Task: estimate the PBEsol result for SrPdP (P63/mmc) (remark: doubtful).
Answer: average DOS within approximately ±0.4 eV of the Fermi level 0.522 states/eV per atom

Task: estimate the PBEsol result for FeSn4 (P4/mcc, No. 124).
Answer: elastic constant C44 33.62 GPa, isotropic Poisson ratio (VRH) 0.302, polycrystalline longitudinal sound velocity 3.694 km s⁻¹, aggregate shear-wave velocity V_S 1.967 km s⁻¹ and Debye temperature from elastic wave velocities 233.6 K

Task: estimate the MACE-MPA-0 (machine-learned potential) result for Cd5S2SeTe2 (Cm).
Answer: ΔH_f -0.6 eV atom⁻¹

Task: estimate the r2SCAN result for a neutral Ti-on-Sc antisite defect in ScTi2Al4 (I4/mmm, No. 139) (28-atom cell).
Answer: average DOS within approximately ±0.4 eV of the Fermi level 0.816 states/eV per atom

Task: estimate the r2SCAN+rVV10 result for a (010) slab of Ge3SSeTe (Cm, No. 8) (5.9 Å film) (remark: doubtful: it includes the strain energy of another functional's geometry).
Answer: surface energy γ 0.5 J/m^2

Q: What does HSE06 give for a (010) slab of Zr2NiSi2 (C2/m, No. 12) (7.7 Å film) (remark: doubtful: it includes the strain energy of another functional's geometry)?
A: The surface energy γ is 2.5 J/m^2.

Q: What does PET-OMat-S (machine-learned potential) give for YSc6InSiN7 (P1) (far pair)?
A: The E_int of the pair (< 0 for attraction) is -1.957 eV.

Task: estimate the PBEsol result for the neutral Ir vacancy in Ca2Ir2GeSi (P4mm, No. 99) (24-atom cell, from the pure elements).
Answer: E_f 1.9 eV

Q: What does HSE06 give for a (010) slab of BaPtBi3 (Pmn21, No. 31) (19.6 Å film)?
A: The computed band gap is 0.0 eV.

Task: estimate the HSEsol result for the (11-20) surface of Li4ZnN2 (R-3m) (7.2 Å film).
Answer: computed band gap 2.3 eV

Q: What does PET-OMat-S+D3(BJ) (machine-learned potential) give for B at the In position (site 2 of 2) in In2GaAl3As6 (P3m1, No. 156) (1 in 8)?
A: The substitutional energy is 1.1 eV.

Q: What does r2SCAN+D3(BJ) give for a sheet of GeBiTe3 (P-31m) (4 layers)?
A: The cleavage energy E_cl is 0.3 J/m^2.

Q: What does r2SCAN give for the neutral Cl self-interstitial in Ag2PbMnCl6 (R-3, No. 148) (30-atom cell)?
A: The total spin moment per cell is 14 Bohr magnetons and the maximum local spin moment is 4.552 Bohr magnetons.

Q: What does r2SCAN give for Mo at the Ta position in TaPt9Cu2 (P4/mmm, No. 123) (1 in 4)?
A: The cell parameter a is 3.908 Å, the lattice constant c is 11.62 Å, the mean dopant–neighbour distance over the 12 closest atoms is 2.751 Å and the relative change in mean atomic volume is -0.254 %.

Q: What does TPSS give for the neutral Si vacancy in B2 OsSi (32-atom cell, Si-rich) (remark: doubtful)?
A: The E_f is 2.2 eV.

Task: estimate the PBEsol result for the (11-20) surface of RuCo2Ni (R3m) (7.6 Å film).
Answer: computed band gap 0.0 eV

Q: What does r2SCAN+rVV10 give for a (110) slab of Sc4AgZn (P4/mmm, No. 123) (4.6 Å film)?
A: The average DOS within approximately ±0.2 eV of the Fermi level is 1.050 states/eV per atom.

Q: What does HSE06+D3 give for a sheet of In4Se3S (Pm) (2 layers)?
A: The mean NN distance is 2.595 Å, the thickness t measured between outermost atomic centres is 13.87 Å and the mean interlayer d-spacing is 8.527 Å.

Task: estimate the HSE12 result for the (100) surface of Rb2AgNbS4 (Fddd) (5.8 Å film).
Answer: E_vac − E_CBM 3.1 eV

Q: What does HSE06 give for the (110) surface of CsHgBrI2 (P21/m) (10.2 Å film)?
A: The computed band gap is 3.6 eV.

Q: What does r2SCAN give for the (001) surface of Zr6C2N (P42/mnm) (10.0 Å film)?
A: The surface energy γ is 2.6 J/m^2.

Q: What does r2SCAN give for Al2SbBi (I-42d, No. 122)?
A: The ΔH_f is -0.1 eV atom⁻¹.

Q: What does r2SCAN+rVV10+SOC give for a (11-20) slab of Rb5AgAs2 (R-3m, No. 166) (8.9 Å film)?
A: The ionization energy is 2.5 eV.

Task: estimate the HSEsol result for the (10-10) surface of La3Pt2NiSn3 (P-62m) (19.7 Å film).
Answer: computed band gap 0.0 eV